First-principles data

Task: estimate the HSE06 on r2SCAN+rVV10 geometries result for a Pca2_1 ZrO2 (101) slab in vacuum (8 cation layers) (polar axis c, in-plane lattice relaxed, with areas as cut, with 1 × (OH⁻ added on the positive face and H⁺ added on the negative face) per 37 Å² cell) (remark: not checked against measurements; sensitive to the arrangement of H).
Answer: vacuum level difference between the polar faces (positive minus negative) -0.04 eV

Q: What does r2SCAN+rVV10 give for a free-standing (011) film of 8 cation layers cut from polar orthorhombic (Pca21) Hf0.5Zr0.5O2 (polar axis c, Hf and Zr in alternate planes, with 1 × (Cl⁻ added on the positive face and H⁺ added on the negative face) per 37 Å² cell) (remark: not checked against measurements; sensitive to the arrangement of H)?
A: The vacuum level difference between the polar faces (positive minus negative) is 2.65 eV.

Q: What does r2SCAN+rVV10 give for a Pca2_1 HfO2 (111) slab in vacuum (6 cation layers) (polar c axis, 1×2 supercell, 2 OH⁻ adsorbed on the positive surface and as many H⁺ on the negative surface per 90 Å² cell) (remark: not checked against measurements; sensitive to the arrangement of H)?
A: The vacuum level difference between the polar faces (positive minus negative) is 0.37 eV and the shift in bulk-based ionization potential from the bare-slab value (averaged over both surfaces) is -0.73 eV.

Task: estimate the PBEsol on r2SCAN+rVV10 geometries result for an unsupported (0001) nanosheet of 7 cation layers taken from the wurtzite polymorph of AlN (P6_3mc) (2×2 supercell, 3 OH⁻ adsorbed on the positive surface and as many H⁺ on the negative surface per 33 Å² cell) (remark: not checked against measurements; sensitive to the arrangement of H).
Answer: vacuum level difference between the polar faces (positive minus negative) 1.82 eV